Computed values

## Cd2 Mg1 O4 Zn1 in Cmmm, orthorhombic
PBEsol+U results
remark: doubtful: it includes the strain energy of another functional's geometry
ΔE$_{mix}$ vs. Cmmm Cd$_3$ZnO$_4$ and Cmmm Mg$_3$ZnO$_4$: 87.89 meV/atom